DFT results

TaMoS3Se in P3m1, As substituting for Se (next to 3 Ta), 1 in 6
functional: SevenNet-l3i5 (machine-learned potential)
remark: doubtful: it includes the strain energy of another functional's geometry
energy of substitution: 0.84 eV

SnLa2CaN in P2/m, #10, point defect P_N, 1 in every 6 substituted
functional: HSE06
energy of substitution: 0.91 eV

InRh4Se8 in I-4m2, #119, point defect S_Se (4-fold site), 1 in every 16 substituted
functional: r2SCAN
energy of substitution: -0.17 eV

AuAg2In in I-4m2, Sn substituting for In, 1 in 8
functional: r2SCAN+D3(BJ)
remark: doubtful: it includes the strain energy of another functional's geometry
energy of substitution: 0.40 eV

famatinite Cu3SbS4, point defect Ge_S, 1 in every 16 substituted
functional: LDA
remark: doubtful: it includes the strain energy of another functional's geometry
energy of substitution: 1.48 eV

In3AuNi2Y3 in P31m, #157, point defect La_Y, 1 in every 9 substituted
functional: r2SCAN
energy of substitution: 0.17 eV

TiPt2S5Se in P3m1, I substituting for Se, 1 in 4
functional: mBEEF
remark: doubtful: it includes the strain energy of another functional's geometry
energy of substitution: 0.34 eV

Al2Ni5Ge in C2/m, #12, point defect Si_Ge, 1 in every 4 substituted
functional: PBEsol
energy of substitution: -0.59 eV

Zr3GeN in Cmcm, #63, point defect Mo_Zr (14-fold site), 1 in every 18 substituted
functional: r2SCAN
energy of substitution: 1.84 eV

pentatungsten trisilicide (W5Si3) in C2/c, #15, point defect Bi_W (15-fold site), 1 in every 20 substituted
functional: PET-OMAD-S (machine-learned potential)
energy of substitution: 4.45 eV

Mg4LaZn8 in C2/m, Li substituting for Mg, 1 in 8
functional: PBEsol
energy of substitution: -0.13 eV

Ca3SbBr3 in Pm-3m, #221, point defect Si_Sb, 1 in every 4 substituted
functional: PBEsol
energy of substitution: 2.33 eV

Ni7Co5Fe4 in P2/m, #10, point defect Cr_Fe (site 4 of 4), 1 in every 8 substituted
functional: PBEsol
remark: doubtful
energy of substitution: 0.51 eV

6H-ZnS in P63mc, Te substituting for Zn (site 2 of 3), 1 in 24
functional: LDA
remark: doubtful: it includes the strain energy of another functional's geometry
energy of substitution: 4.00 eV

indium monobismuthide (InBi) in P6_3mc, #186, point defect Sn_Bi, 1 in every 18 substituted
functional: vdW-DF-cx
remark: doubtful: it includes the strain energy of another functional's geometry
energy of substitution: 0.16 eV

Y2ZrO5 in C2/c, Cl substituting for O (site 3 of 3), 1 in 20
functional: TPSS
remark: doubtful: it includes the strain energy of another functional's geometry
energy of substitution: 4.22 eV

ZnCd3S3Se in Cm, #8, point defect Ga_Zn, 1 in every 4 substituted
functional: PBEsol
energy of substitution: 0.99 eV

Co4FeZr in F-43m, #216, point defect Zn_Fe, 1 in every 4 substituted
functional: HSE06
remark: doubtful: it includes the strain energy of another functional's geometry
energy of substitution: -0.20 eV

AlPdCaSi2 in I-4m2, #119, point defect As_Si, 1 in every 18 substituted
functional: r2SCAN+SOC
remark: doubtful: it includes the strain energy of another functional's geometry
energy of substitution: 0.00 eV

V5Mo3 in P4/mmm, Hf substituting for Mo (site 2 of 2), 1 in 12
functional: MACE-MPA-0 (machine-learned potential)
energy of substitution: 1.10 eV

germanium(IV) selenide (GeSe2) in I-42d, #122, point defect Sc_Ge, 1 in every 10 substituted
functional: SCAN+rVV10
remark: doubtful: it includes the strain energy of another functional's geometry
energy of substitution: -1.86 eV

ZnIr2Y3Mg3 in P31m, #157, point defect Zr_Y, 1 in every 9 substituted
functional: PBEsol
energy of substitution: 0.38 eV

Sn5Ge3Si4 in Pm, #6, point defect Ga_Si (next to 2 Ge and 2 Si), 1 in every 8 substituted
functional: r2SCAN
energy of substitution: -0.32 eV

AlNb2C MAX phase in P6_3/mmc, #194, point defect Au_Nb, 1 in every 16 substituted
functional: PBEsol
energy of substitution: 3.10 eV

NiCo7SiGe3 in Pm, #6, point defect Ga_Ge (site 3 of 3), 1 in every 6 substituted
functional: LDA
remark: doubtful: it includes the strain energy of another functional's geometry
energy of substitution: 0.18 eV

tungsten digermanide (WGe2) in I4/mmm, #139, point defect Au_W, 1 in every 9 substituted
functional: r2SCAN+SOC
energy of substitution: 2.35 eV

CuNiSc in I4mm, #107, point defect Pd_Cu, 1 in every 9 substituted
functional: PET-OMat-S (machine-learned potential)
energy of substitution: -0.71 eV

chalcopyrite silver gallium ditelluride, point defect Be_Ga, 1 in every 8 substituted
functional: PET-OMAD-S (machine-learned potential)
energy of substitution: 0.17 eV

Hf8Si in I4/mmm, #139, substitutional vanadium on the Hf site (next to 10 Hf and 2 Si), 1 in every 24 substituted
functional: MACE-MPA-0 (machine-learned potential)
energy of substitution: 0.47 eV

laitakarite (Bi4Se3) in R-3m, Au substituting for Bi (3-fold site), 1 in 16
functional: LDA
remark: doubtful: it includes the strain energy of another functional's geometry
energy of substitution: 1.66 eV

Al5Co2 in P6_3/mmc, #194, point defect Pt_Co (12-fold site), 1 in every 8 substituted
functional: HSE06
remark: doubtful: it includes the strain energy of another functional's geometry
energy of substitution: -1.69 eV

calcium pyroniobate (Ca2Nb2O7) in Fd-3m, #227, point defect Cr_Nb, 1 in every 8 substituted
functional: r2SCAN+rVV10
energy of substitution: 4.48 eV